Simulation summary

r2SCAN meta-GGA run on B4CO4(110) surface (I-4), t_film = 16.1 Å finished: ionization potential (IP) = 7.2 eV
rev-vdW-DF2 run on Rb2ZrCl4Br2 (C2/m), (010) surface, 3.6 Å film finished: ionization potential (IP) = 6.9 eV
DFT (PBEsol) run on InGa2P2Sb(010) surface (Imm2), t_film = 4.1 Å finished: ionization potential (IP) = 4.3 eV
mBEEF run on FrTlCl3, film with its surfaces parallel to the (110) planes, with a thickness of about 8 Å finished: ionization potential (IP) = 6.8 eV
HSE06+D3 run on MgPSe3 (R-3), freestanding sheet, 3-layer finished: ionization potential (IP) = 6.6 eV
WC run on Sr2ScSbO6 (P21/c), (010) surface, 11.4 Å film finished: ionization potential (IP) = 5.8 eV
SOGGA run on In2ZrCl6(001) surface (C2/m), t_film = 5.7 Å finished: ionization potential (IP) = 6.5 eV
r2SCAN meta-GGA run on MgZrSb2(10-10) surface (P-3m1), t_film = 7.1 Å finished: ionization potential (IP) = 4.8 eV